First-principles data

When the gas-phase dissociative ionization e⁻ + ZrCl4(SMe2) → ZrCl3(SMe2)⁺ + Cl + 2 e⁻ is calculated with r²SCAN-D4//ωB97X-D3(BJ) (remark: not checked against measurements), the thermodynamic threshold energy at 0 K is 10.81 eV.
We ran ωB97M-V//ωB97X-D3(BJ) on the gas-phase dissociative electron attachment e⁻ + Mg(OMe)2 → Mg(OMe) + OCH3⁻ (remark: not checked against measurements) and found that its thermodynamic threshold energy at 0 K is 2.60 eV.
We ran ωB97M-V//ωB97X-D3(BJ) on the gas-phase electron–TeOF2 collision process yielding the TeF2⁺ fragment ion, a neutral O atom and 2 free electrons (remark: not checked against measurements) and found that its thermodynamic threshold energy at 0 K is 13.45 eV.
When the gas-phase ion-pair formation e⁻ + (SiMe2OMe)2O → CH3OSi(CH3)2OSi(CH3)2OCH2⁺ (rearranged) + H⁻ + e⁻ (parent molecule: 1,3-dimethoxytetramethyldisiloxane) is calculated with ωB97M-V//ωB97X-D3(BJ) (remark: not checked against measurements), the thermodynamic threshold energy at 0 K is 8.97 eV.
We ran B2GP-PLYP-D3(BJ)//ωB97X-D3(BJ) on the gas-phase dissociative ionization e⁻ + ZnEt → Zn + C2H5⁺ + 2 e⁻ (remark: not checked against measurements) and found that its thermodynamic threshold energy at 0 K is 8.51 eV.
We ran r²SCAN-D4//ωB97X-D3(BJ) on the gas-phase dissociative ionization e⁻ + InCl(OtBu) → InCl + OtBu⁺ (rearranged) + 2 e⁻ (remark: not checked against measurements) and found that its thermodynamic threshold energy at 0 K is 7.17 eV.
We ran PBE0-D3(BJ)//ωB97X-D3(BJ) on the gas-phase dissociative ionization e⁻ + [AlMe2Cl]2 → AlMe2Cl⁺ + AlMe2Cl + 2 e⁻ (remark: not checked against measurements) and found that its thermodynamic threshold energy at 0 K is 10.70 eV.
When dissociative ionization of gaseous AlOI into AlI + O⁺ + 2 e⁻ by electron impact is calculated with CCSD(T)//ωB97X-D3(BJ) (remark: not checked against measurements), the thermodynamic threshold energy at 0 K is 17.96 eV.
We ran PBE0-D3(BJ)//ωB97X-D3(BJ) on the gas-phase dissociative electron attachment e⁻ + AsH2(NMe2) → AsH2⁻ + NMe2 (remark: not checked against measurements) and found that its thermodynamic threshold energy at 0 K is 1.01 eV.
We ran PBE0-D3(BJ)//ωB97X-D3(BJ) on the fragmentation of an isolated AgCl(PH3) molecule into AgCl⁻ and PH3 upon electron attachment (remark: not checked against measurements) and found that its thermodynamic threshold energy at 0 K is -0.18 eV.
When the fragmentation of an isolated SnH2(OH) molecule into SnH2⁻ and OH upon electron attachment is calculated with CCSD(T)//ωB97X-D3(BJ) (remark: not checked against measurements), the thermodynamic threshold energy at 0 K is 1.56 eV.
We ran PBE0-D3(BJ)//ωB97X-D3(BJ) on the gas-phase electron–NiHF collision process yielding the NiF⁺ fragment ion, a neutral H atom and 2 free electrons (remark: not checked against measurements) and found that its thermodynamic threshold energy at 0 K is 11.92 eV.
When the gas-phase electron-impact dissociative ionization MoO2HCl + e⁻ → Mo(O)HCl⁺ (rearranged) + O + 2e⁻ is calculated with ωB97M-V//ωB97X-D3(BJ) (remark: not checked against measurements; unsure, as CCSD(T) disagrees), the thermodynamic threshold energy at 0 K is 14.50 eV.
We ran ωB97M-V//ωB97X-D3(BJ) on the gas-phase electron–MoClBr collision process yielding the MoBr⁺ fragment ion, a neutral Cl atom and 2 free electrons (remark: not checked against measurements) and found that its thermodynamic threshold energy at 0 K is 11.85 eV.
We ran r²SCAN-D4//ωB97X-D3(BJ) on the gas-phase dissociative ionization e⁻ + SiBrI3 → SiBrI2 + I⁺ + 2 e⁻ (remark: not checked against measurements) and found that its thermodynamic threshold energy at 0 K is 13.09 eV.
We ran r²SCAN-D4//ωB97X-D3(BJ) on the reaction CrO2Br2(g) + e⁻ → CrO2Br⁺(g) + Br⁻(g) + e⁻ (remark: not checked against measurements; a ground state's spin is unsure) and found that its thermodynamic threshold energy at 0 K is 9.65 eV.
When the gas-phase ion-pair formation e⁻ + AlMe(OSiMe3) → Al(OSiMe3)⁺ + CH3⁻ + e⁻ is calculated with PBE0-D3(BJ)//ωB97X-D3(BJ) (remark: not checked against measurements), the thermodynamic threshold energy at 0 K is 9.98 eV.
When the gas-phase dissociative electron attachment e⁻ + TaClBr2 → TaClBr⁻ + Br is calculated with B2GP-PLYP-D3(BJ)//ωB97X-D3(BJ) (remark: not checked against measurements; a ground state's spin is unsure), the thermodynamic threshold energy at 0 K is 2.55 eV.
When the dissociative (e,2e) reaction of gas-phase BeO yielding Be⁺ and atomic O is calculated with r²SCAN-D4//ωB97X-D3(BJ) (remark: not checked against measurements), the thermodynamic threshold energy at 0 K is 13.51 eV.
We ran PBE0-D3(BJ)//ωB97X-D3(BJ) on the gas-phase dissociative electron attachment e⁻ + Me-amd → CH3NC(CH3)NCH2 + H⁻ (parent molecule: the neutral radical of the N,N'-dimethylacetamidinato ligand) (remark: not checked against measurements) and found that its thermodynamic threshold energy at 0 K is 1.29 eV.
When the gas-phase ion-pair formation e⁻ + Ta(vinyl)Cl4 → Ta(vinyl)Cl3⁺ + Cl⁻ + e⁻ is calculated with PBE0-D3(BJ)//ωB97X-D3(BJ) (remark: not checked against measurements), the thermodynamic threshold energy at 0 K is 7.00 eV.
We ran ωB97M-V//ωB97X-D3(BJ) on the gas-phase dissociative electron attachment e⁻ + GeH2(iBu) → GeH(iBu)⁻ + H (remark: not checked against measurements) and found that its thermodynamic threshold energy at 0 K is 1.51 eV.
When the gas-phase dissociative ionization e⁻ + MoOCl(NMe2) → MoO(NMe2)⁺ + Cl + 2 e⁻ is calculated with ωB97M-V//ωB97X-D3(BJ) (remark: not checked against measurements; a ground state's spin is unsure), the thermodynamic threshold energy at 0 K is 11.59 eV.
When dissociative electron attachment to gas-phase AlCl(OSiH3) forming SiH3O⁻ and AlCl is calculated with CCSD(T)//ωB97X-D3(BJ) (remark: not checked against measurements), the thermodynamic threshold energy at 0 K is 0.48 eV.
When the gas-phase dissociative electron attachment e⁻ + BMe2(OSiMe3) → BMe2⁻ + OSiMe3 is calculated with r²SCAN-D4//ωB97X-D3(BJ) (remark: not checked against measurements), the thermodynamic threshold energy at 0 K is 6.22 eV.
We ran ωB97M-V//ωB97X-D3(BJ) on TeCl3⁻ formation by electron attachment to gas-phase TeCl4 with loss of a neutral chlorine atom (remark: not checked against measurements) and found that its thermodynamic threshold energy at 0 K is -1.34 eV.
When HCS⁻ formation by electron attachment to gas-phase H2CS with loss of a neutral hydrogen atom is calculated with r²SCAN-D4//ωB97X-D3(BJ) (remark: not checked against measurements), the thermodynamic threshold energy at 0 K is 3.01 eV.
When electron-induced ion-pair dissociation of gaseous C2Cl4 into CCl2⁺ and CCl2⁻ (parent molecule: tetrachloroethylene) is calculated with B2GP-PLYP-D3(BJ)//ωB97X-D3(BJ) (remark: not checked against measurements), the thermodynamic threshold energy at 0 K is 12.46 eV.
We ran CCSD(T)//ωB97X-D3(BJ) on the gas-phase ion-pair formation e⁻ + BCl(NH3) → BCl⁻ + NH3⁺ + e⁻ (remark: not checked against measurements) and found that its thermodynamic threshold energy at 0 K is 10.42 eV.
We ran r²SCAN-D4//ωB97X-D3(BJ) on the gas-phase dissociative ionization e⁻ + GeHMe2 → GeMe2 + H⁺ + 2 e⁻ (remark: not checked against measurements; a structure keeps a stray imaginary mode) and found that its thermodynamic threshold energy at 0 K is 16.03 eV.
We ran PBE0-D3(BJ)//ωB97X-D3(BJ) on the gas-phase ion-pair formation e⁻ + BH3(py) → BH2(py)⁺ + H⁻ + e⁻ (py: pyridine) (remark: not checked against measurements) and found that its thermodynamic threshold energy at 0 K is 8.41 eV.
When the reaction AlH2(g) + e⁻ → AlH⁺(g) + H⁻(g) + e⁻ is calculated with CCSD(T)//ωB97X-D3(BJ) (remark: not checked against measurements), the thermodynamic threshold energy at 0 K is 9.60 eV.